Computed values

At the rVV10 level, carbon dioxide (CO2) (space group P42/mnm, tetragonal) shows a wavenumber of the lowest-lying optical phonon at the Brillouin zone centre (negative if imaginary) of 101.3 cm⁻¹.

At the HSE06 level, In4AlAs3Sb2 (space group R3m, rhombohedral) shows a formation energy from the elements of -0.29 eV per atom.

According to PET-OMat-S (machine-learned potential), CuRhAl2 (space group P4/mmm) has a Γ-point frequency of the computational cell's topmost phonon branch of 330.6 cm⁻¹.

According to HSEsol, BeGeSb2 (space group I-42d, tetragonal) has a calculated E_gap of 0.48 eV.